With PBE, we obtain for Mg5ZnO6 (space group Cmmm, orthorhombic) an average electron effective mass of 0.32 m_0. With PBE, we obtain for ordered Na0.5Li0.5Ta0.5Nb0.5O3 (space group R3, rhombohedral) an average electron effective mass of 1.29 m_0. Calculations on ordered GeSe0.5Te0.5 (space group Cm, monoclinic) (-1% equibiaxial strain in (010)) with GLLB-SC yield an average electron effective mass of 0.24 m_0. With PBE, we obtain for ordered Ge2.5Si0.5N4 (space group F-43m, cubic) (-3% equibiaxial strain in (001)) an average electron effective mass of 0.38 m_0. With GLLB-SC, we obtain for Mg2Sn2S3Se (space group Cm) an average electron effective mass of 0.38 m_0. With RPBE, we obtain for rhombohedral perovskite BiAlO3 (-3% equibiaxial strain in (0001)) an average electron effective mass of 0.37 m_0. With PBE, we obtain for Ti3SiO8 (space group P2/m, monoclinic) (-3.6% equibiaxial strain in (001)) (remark: doubtful) an average electron effective mass of 1.03 m_0. Calculations on ordered In0.6Al0.4As0.8Sb0.2 (space group Cm, monoclinic) with PBEsol (remark: doubtful: the gap is so narrow that the bands may be inverted) yield an average electron effective mass of 0.03 m_0. Calculations on RbCuMnS2 (space group I-4m2, tetragonal) with PBE yield an average electron effective mass of 1.61 m_0. With optB88-vdW, we obtain for LiBiO3 (space group R-3, rhombohedral) an average electron effective mass of 0.30 m_0. Calculations on ScCu2InO4 (space group C2/m, monoclinic) ([001] axis strained by +3%, remaining dimensions unchanged) with PBEsol yield an average electron effective mass of 0.51 m_0. With GFN1-xTB (tight binding), we obtain for Ag3Cl2Br (space group Immm, orthorhombic) an average electron effective mass of 0.70 m_0. With r2SCAN, we obtain for BiSbSe3 (space group Cc, monoclinic) (+2% equibiaxial strain in (100)) an average electron effective mass of 0.34 m_0. With GLLB-SC, we obtain for ordered MoSSe0.25Te0.75 (space group Cm, monoclinic) (+0.8% equibiaxial strain in (100)) (remark: doubtful: the gap is so narrow that the bands may be inverted) an average electron effective mass of 0.59 m_0. Calculations on Al3As2Sb (space group P3m1, trigonal) with r2SCAN yield an average electron effective mass of 0.33 m_0. Calculations on a 2D slab of SnSb2Te4 (biaxial in-plane strain ε = +3%) with LDA yield an average electron effective mass of 0.09 m_0.